{"formula": "NbZrPb2O6", "sg": "P4mm", "xc": "PBE", "D(E) averaged from about 0.2 eV below to about 0.2 eV above E_F [states/eV per atom]": 0.275, "E − E(Fm-3m) [meV per atom]": -8.10}